Crystal, Symmetry, Case, Functional, Density of electronic states g(E) within roughly 0.4 eV on either side of the Fermi level [states/eV per atom]
Ir2AgZn9, P4/mmm, "Cd substituting for Zn (site 1 of 4), 1 in 36", r²SCAN+rVV10, 0.276